Simulation summary

Q: What does BEEF-vdW give for Ru5Sn2Si (I4/mmm)?
A: The net magnetization is 0.0 μB per atom.